crystal & symmetry & functional & magnetization M [μB/atom] \\
\hline
Li$_5$Cd$_2$Bi$_5$ & P4mm, no. 99 & r2SCAN+rVV10 & 0.00 \\